Computed values

Crystal; Space group; System; Functional; Remark; Result
Au3Ga2Al; Pmmn; (001) surface, 15.7 Å film; DFT-HSE06; doubtful: it includes the strain energy of another functional's geometry; γ_surf 0.80 J m⁻²
tetragonal AuFeSc2; P4/mmm, tetragonal; neutral antisite Sc on the Fe sublattice (Sc_{Fe}), 32-atom supercell; DFT-PBEsol; -; D(E) averaged from about 0.4 eV below to about 0.4 eV above EF 0.654 states/eV per atom
cubic Co7Fe; Fm-3m, cubic; Ru substituting for Fe (Ru_{Fe}), substituted fraction x = 1/4; DFT-PBEsol; -; "unit-cell parameter a 6.971 Å; doped-site bond distance d_avg, averaged over the 12 nearest neighbours 2.487 Å; relative change in volume per atom 0.504 %"
Mo2WS5Te; -; neutral vacancy on the S sublattice (V_{S}) (site 5 of 5) in a sheet, 27-atom supercell; GFN1-xTB (tight binding); -; "calculated largest spacing between adjacent energy levels near the Fermi level 0.897 eV; calculated HOMO-LUMO gap 0.897 eV"
cubic Zn4Se5O3; P-43m, cubic; -; DFT-r2SCAN; -; calculated bandgap 0.00 eV
In2GaAl3Sb6; Pm; neutral Sb vacancy (site 5 of 6), 24-atom cell; DFT-r2SCAN; -; "mean outward relaxation of the nearest neighbours around the defect -0.131 Å; largest atomic shift in the host crystal 0.644 Å"
GeSbSe3; R-3; -; r2SCAN+D3(BJ); -; "density ρ 5.355 g cm⁻³; nearest-neighbor distance averaged over all atoms 2.478 Å; unit-cell parameter a 6.767 Å; average distance d_avg from Ge to the 4 nearest atoms 2.373 Å"
monoclinic Al8RuOs2Fe; Pm, monoclinic; -; DFT-PBEsol; -; atomic volume 13.6 Å³/atom
Ti4In2C; I41/amd; (001) surface, 6.4 Å film; HSE12s; -; calculated bandgap 0.00 eV
rhombohedral InPdPtLa; R3m, rhombohedral; -; PET-OMat-S (machine-learned potential); -; "shear modulus (VRH average) 30.18 GPa; Hill-averaged Young's modulus 80.88 GPa; C11 145.1 GPa; C12 79.16 GPa; C13 57.01 GPa; C33 102.6 GPa"
tetragonal Cr2WV; P4/mmm, tetragonal; Nb substituting for W (Nb_{W}), substituted fraction x = 1/8; DFT-PBEsol; -; ΔE_sub 0.27 eV
tetragonal Pd4Cr(001); I4/m, tetragonal; slab thickness = 7.7 Å; r2SCAN+rVV10; not the ground state; net magnetic moment μ 0.72 μ_B/atom